Simulation summary

Compound	Space group	System	Method	Remark	Result
Ta2WMoP4	P-6m2	-	mBEEF	-	density of states within about 0.2 eV of the Fermi level 0.447 states/eV per atom
(010) SnGaAg₂Sr surface	Imm2	6.7 Å film	DFT-HSE06	doubtful	density of states within about 0.2 eV of the Fermi level 0.312 states/eV per atom
SnAu₂Gd₂	P4/mbm	-	DFT-PBEsol	-	density of states within about 0.2 eV of the Fermi level 0.608 states/eV per atom; spin polarisation near the Fermi level -23.06 %; largest spin moment on one atom 6.964 μB
(001) AgCaGe₂ surface	Pnma	11.1 Å film	DFT-HSE06	-	density of states within about 0.2 eV of the Fermi level 0.216 states/eV per atom
(100) CuNb₂Si₂ surface	Immm	12.8 Å film	DFT-HSE06	-	density of states within about 0.2 eV of the Fermi level 0.303 states/eV per atom
RhPd4Ni4	I4/mmm	(110) surface, 5.6 Å film	DFT-PBEsol	-	density of states within about 0.2 eV of the Fermi level 1.517 states/eV per atom; spin polarisation near the Fermi level -57.54 %; largest spin moment on one atom 0.875 μB
(100) RuTiSi surface	Pnma	9.0 Å film	DFT-PBEsol	-	density of states within about 0.2 eV of the Fermi level 0.806 states/eV per atom
(111) Ni₂As surface	Fm-3m	15.6 Å film	HSEsol	-	density of states within about 0.2 eV of the Fermi level 0.589 states/eV per atom
(101) Al₅Cu surface	P4/mmm	10.9 Å film	DFT (LDA)	doubtful	density of states within about 0.2 eV of the Fermi level 0.362 states/eV per atom
PtNi2	C2/m	(100) surface, 15.4 Å film	N12	-	density of states within about 0.2 eV of the Fermi level 1.624 states/eV per atom; spin polarisation near the Fermi level -64.21 %; largest spin moment on one atom 0.754 μB
(100) Al₃TiN₄ surface	I4/mmm	10.3 Å film	HSE03	-	density of states within about 0.2 eV of the Fermi level 0.224 states/eV per atom
Ru2IrSi3	P4/mmm	-	r²SCAN+SOC	-	density of states within about 0.2 eV of the Fermi level 0.484 states/eV per atom
MgCoGe	P4/nmm	(100) surface, 9.6 Å film	HISS	-	density of states within about 0.2 eV of the Fermi level 0.429 states/eV per atom
(11-20) AlMo₂WN₄ surface	P3m1	7.4 Å film	r²SCAN+SOC	doubtful: a missing or small moment may come from starting with too little spin, or none	density of states within about 0.2 eV of the Fermi level 0.299 states/eV per atom
Zr2RuPd	P4/mmm	-	DFT-PBEsol	-	density of states within about 0.2 eV of the Fermi level 0.820 states/eV per atom; mean Fermi velocity 4.261 10⁵ m/s; shear modulus (Hill average) 45.45 GPa; Young's modulus (Hill average) 125.4 GPa; elastic constant C11 245.9 GPa; elastic constant C12 131.0 GPa
Ni₄Pd	-	film, in (110) orientation,, about 8 Å thick ({210} on the underlying cubic axes), with Pt for the outermost Ni	DFT-HSE06	-	density of states within about 0.2 eV of the Fermi level 0.266 states/eV per atom; spin polarisation near the Fermi level -4.97 %; largest spin moment on one atom 1.369 μB
(110) Pt₈Mo surface	I4/mmm	11.8 Å film	DFT (LDA)	-	density of states within about 0.2 eV of the Fermi level 1.055 states/eV per atom
(110) Al₄Ni surface	I4/mmm	5.9 Å film	HISS	doubtful	density of states within about 0.2 eV of the Fermi level 0.366 states/eV per atom
(110) Ga₄PtY surface	Cmcm	4.1 Å film	r²SCAN+SOC	doubtful	density of states within about 0.2 eV of the Fermi level 0.445 states/eV per atom
(10-10) ScCaSe₂ surface	R-3m	5.7 Å film	r²SCAN+SOC	-	density of states within about 0.2 eV of the Fermi level 0.832 states/eV per atom
Te	Pm-3m	(001) surface, 9.5 Å film	DFT-HSE06	doubtful	density of states within about 0.2 eV of the Fermi level 0.542 states/eV per atom
(010) SnPd₂BaSb surface	P2₁/m	9.3 Å film	DFT-r2SCAN	doubtful	density of states within about 0.2 eV of the Fermi level 0.648 states/eV per atom
CaMg5Ag2	Immm	-	DFT-r2SCAN	-	density of states within about 0.2 eV of the Fermi level 0.465 states/eV per atom
Pd6Cu5Ge	Cmmm	(010) surface, 18.9 Å film	DFT-r2SCAN	doubtful	density of states within about 0.2 eV of the Fermi level 0.319 states/eV per atom